{"compound": "zinc-blende carborundum", "system": "point defect Cd_Si", "method": "r2SCAN meta-GGA", "Cd–C nearest-neighbour bond length for charge 0 [Å]": 2.13, "displacement of Cd from the lattice site in charge state 0 [Å]": 0.03, "Cd–C nearest-neighbour bond length for charge -1 [Å]": 2.14, "displacement of Cd from the lattice site in charge state -1 [Å]": 0.02, "Cd–C nearest-neighbour bond length for charge -2 [Å]": 2.16, "displacement of Cd from the lattice site in charge state -2 [Å]": 0.00}
{"compound": "diamond (carbon)", "system": "point defect Cd_C", "method": "r2SCAN meta-GGA", "Cd–C nearest-neighbour bond length for charge 0 [Å]": 1.89, "displacement of Cd from the lattice site in charge state 0 [Å]": 0.04, "Cd–C nearest-neighbour bond length for charge -1 [Å]": 1.90, "displacement of Cd from the lattice site in charge state -1 [Å]": 0.03, "Cd–C nearest-neighbour bond length for charge -2 [Å]": 1.90, "displacement of Cd from the lattice site in charge state -2 [Å]": 0.01}